Calculated properties

PET-OMAD-S+D3(BJ) (machine-learned potential) predicts that rhombohedral Cd₇S₆Se [R3m] has an elastic stiffness c44 of 12.79 GPa, a Poisson's ratio (Hill) of 0.390, a speed of sound (longitudinal, polycrystalline) of 4.032 km/s, a polycrystalline shear wave velocity of 1.710 km/s and a ΘD (elastic) of 198.2 K. PET-OMAD-S (machine-learned potential) predicts that rhombohedral HgInSbSe [R3m] has an elastic stiffness c44 of 14.78 GPa, a Poisson's ratio (Hill) of 0.330, a speed of sound (longitudinal, polycrystalline) of 3.152 km/s, a polycrystalline shear wave velocity of 1.588 km/s and a ΘD (elastic) of 167.2 K.